DFT results

PBEsol predicts that rhombohedral GaScO3 (space group R3c) has a maximum zone-centre phonon frequency ω_max of the modelled cell of 642.6 cm⁻¹.

GFN1-xTB (tight binding) predicts that triclinic GaAlB10N10As2 (space group P1) has a maximum zone-centre phonon frequency ω_max of the modelled cell of 1328 cm⁻¹.

MACE-MPA-0+D3(BJ) (machine-learned potential) predicts that GeSn2SiO8 (space group P3) has a maximum zone-centre phonon frequency ω_max of the modelled cell of 1037 cm⁻¹.

PBEsol predicts that rhombohedral lanthanum aluminate (space group R-3c) has a maximum zone-centre phonon frequency ω_max of the modelled cell of 754.9 cm⁻¹.